compound & space group & theory & remark & result & measured \\
\hline
Zr2Co3Ru & P63/mmc & r2SCAN & - & EFG V_zz (Zr) -0.48 ×10²¹ V/m²; asymmetry parameter of the electric field gradient at Zr 0.00; magnitude of e²qQ/h at the Zr site 2.05 MHz; highest zero-field quadrupole resonance frequency of the Zr nuclei 0.615 MHz; EFG V_zz (Co) 0.44 ×10²¹ V/m²; asymmetry parameter of the electric field gradient at Co 0.87 & - \\
LuV2O6 & P-1 & r2SCAN+U & - & elastic stiffness C45 16.1 GPa; elastic stiffness C46 8.0 GPa; elastic stiffness C56 -4.4 GPa & - \\
Cu2Pd2Mg & C2/m, monoclinic & r2SCAN & - & elastic stiffness C44 68.8 GPa; elastic stiffness C55 39.8 GPa; elastic stiffness C66 55.3 GPa; elastic stiffness C15 34.8 GPa; elastic stiffness C25 2.4 GPa; elastic stiffness C35 -25.8 GPa & - \\
Mn6MgP4 & P-6m2, hexagonal & r2SCAN & - & EFG V_zz (Mg) 0.17 ×10²¹ V/m²; asymmetry parameter of the electric field gradient at Mg 0.64; magnitude of e²qQ/h at the Mg site 0.806 MHz; highest zero-field quadrupole resonance frequency of the Mg nuclei 0.226 MHz & - \\
GaZn4Ti5 & P4/mmm, tetragonal & r2SCAN & - & orbital-resolved DOS at E_F for Ti 3d (eV⁻¹ per Ti atom) 0.74; orbital-resolved DOS at E_F for Zn 3d (eV⁻¹ per Zn atom) 0.014; orbital-resolved DOS at E_F for Ga 4s (eV⁻¹ per Ga atom) 0.013; orbital-resolved DOS at E_F for Ga 4p (eV⁻¹ per Ga atom) 0.14 & - \\
MnK3O3Se & R3c, rhombohedral & r2SCAN & - & avg. spin mag. moment per Mn (own + induced) 2 μB & - \\
RhNi2Y6 & Immm, orthorhombic & r2SCAN & - & optical dielectric constant (real part, 633 nm) -1.2; imaginary part of the dielectric function at 633 nm 21 & - \\
CeBiPuO2 & I4mm & r2SCAN & - & number of 2p electrons per oxygen atom in filled states 4.6; barycentre of the filled part of the O 2p band referenced to the Fermi energy -5.00 eV & - \\
Ag2RbAsSe4 & I222, orthorhombic & r2SCAN+rVV10 & - & average atomic basin volume of rubidium from Bader analysis 26.1 Å^3; average atomic basin volume of silver from Bader analysis 23.4 Å^3; average atomic basin volume of arsenic from Bader analysis 17.5 Å^3; average atomic basin volume of selenium from Bader analysis 32.1 Å^3 & - \\
Al2Au2Th & P4/nmm, tetragonal & r2SCAN & - & L* (CIELAB colour) 79; a* (CIELAB colour) -3; colour coordinate b* 3; chroma C* 4 & - \\
AgYLa2 & P4mm, tetragonal & r2SCAN & - & number of 5d electrons per lanthanum atom in filled states 2.3; barycentre of the filled part of the La 5d band referenced to the Fermi energy -0.99 eV; number of 4f electrons per lanthanum atom in filled states 0.1; barycentre of the filled part of the La 4f band referenced to the Fermi energy -0.68 eV; number of 4d electrons per yttrium atom in filled states 2.0; barycentre of the filled part of the Y 4d band referenced to the Fermi energy -1.23 eV & - \\
Cs2BiWO8P & Ibca, orthorhombic & r2SCAN & - & d_NN(P–O) 1.54 angstrom; d_NN(W–O) 1.77 angstrom; d_NN(Bi–O) 2.39 angstrom; d_NN(Cs–O) 3.01 angstrom & - \\
ZnPt3Si5 & C2/c, monoclinic & r2SCAN & - & 400–700 nm absorption cross section per volume of a sphere in water in the small-particle limit 22 μm²/μm³; 700–1350 nm absorption cross section per volume of a sphere in water in the small-particle limit 7.1 μm²/μm³ & - \\
SiAs & Cmc2_1, orthorhombic & r2SCAN+rVV10 & - & nearest-neighbour Si–Si distance 2.33 angstrom; d_NN(Si–As) 2.37 angstrom & - \\
RbMnAuTe2 & Cmme & r2SCAN+rVV10 & - & E above hull 20 meV per atom; energy of cohesion 3.31 eV atom⁻¹; ρ 6.19 g/cc; ΔE_f with SOC -0.670 eV atom⁻¹ & - \\
InNb4C2Sb & P-6m2, hexagonal & r2SCAN & - & EFG V_zz (In) -21.7 ×10²¹ V/m²; asymmetry parameter of the electric field gradient at In 0.00; magnitude of e²qQ/h at the In site 404 MHz; highest zero-field quadrupole resonance frequency of the In nuclei 67.4 MHz; EFG V_zz (C) 0.11 ×10²¹ V/m²; asymmetry parameter of the electric field gradient at C 0.00 & - \\
TaLu3O7 & Pnma, orthorhombic & r2SCAN & - & electron effective mass along a 1.0 m_e; electron effective mass along [010] 19 m_e; electron mass parallel to the c-axis 47 m_e & - \\
SnIn3I5 & C2/c, monoclinic & r2SCAN+rVV10 & - & formation energy per atom -0.51 eV atom⁻¹ & - \\
ErPbNaCl6 & P-31c, trigonal & r2SCAN+rVV10 & - & energy separation ΔE to the next valence band 0.44 eV & - \\
Tl3Sc3HfTe8 & R-3m & r2SCAN+rVV10 & - & formation energy per atom -1.05 eV atom⁻¹ & - \\
NbTi2Sb & P4/mmm, tetragonal & r2SCAN & metallic, and in good metals electrons carry most of the heat & carrier thermal conductivity at room temperature according to the Wiedemann–Franz law 27 W/m·K; bulk modulus divided by modulus of rigidity 1.87; longitudinal speed of sound 5.72 km/s; transverse sound velocity 3.20 km/s; mean sound speed 3.56 km/s; characteristic Debye temperature Θ 404 K; lower limit of lattice thermal conductivity 0.98 W/m·K & - \\
CsAgPu2S4 & Cmcm & r2SCAN+rVV10 shifted to the HSE06 gap & - & refractive index along the a axis at 589 nm 3.19; refractive index n_b at 589 nm 2.46; refractive index n_c at 589 nm 2.56 & - \\
Sn10Ni4Yb5 & P4/mbm, tetragonal & r2SCAN & - & d_NN(Ni–Sn) 2.51 angstrom; d_NN(Yb–Sn) 3.07 angstrom & - \\
Mn2Ni3IrGa2 & P-4m2 & r2SCAN & - & N(E_F) including spin-orbit coupling 0.47 per eV per atom & - \\
rock-salt CaO & Fm-3m & r2SCAN & - & B_0 117 GPa & bulk modulus 112 GPa (300 K, adiabatic) \\
Y3Co2In3 & Amm2 & r2SCAN & - & ρ × λ (worst axis) 48.8 ×10⁻¹⁶ Ω m² & - \\
Bi2InTi5 & I4/mcm, tetragonal & r2SCAN & - & volume 19.5 Å³/atom & - \\
Al4NiCe & Cmcm, orthorhombic & r2SCAN & - & orbital-resolved DOS at E_F for Ce 5d (eV⁻¹ per Ce atom) 0.41; orbital-resolved DOS at E_F for Ce 4f (eV⁻¹ per Ce atom) 1.58; orbital-resolved DOS at E_F for Ni 3d (eV⁻¹ per Ni atom) 0.24; orbital-resolved DOS at E_F for Al 3p (eV⁻¹ per Al atom) 0.19 & - \\
SrNiC2O6 & R-3, rhombohedral & r2SCAN+U & - & number of 3d electrons per nickel atom in filled states 8.2; centroid of the occupied Ni 3d PDOS (E_VBM = 0) -2.42 eV; number of 2p electrons per carbon atom in filled states 1.4; centroid of the occupied C 2p PDOS (E_VBM = 0) -6.30 eV; number of 2p electrons per oxygen atom in filled states 4.9; centroid of the occupied O 2p PDOS (E_VBM = 0) -3.41 eV & - \\
ZrLi2Rb2Se4 & C2/m, monoclinic & r2SCAN+rVV10 & - & formation energy per atom -1.54 eV atom⁻¹ & - \\
CuPd3La4 & Pmm2, orthorhombic & r2SCAN & - & B_0 64 GPa & - \\
Y7AsS5 & Cmcm, orthorhombic & r2SCAN & - & formation energy per atom -2.01 eV atom⁻¹ & - \\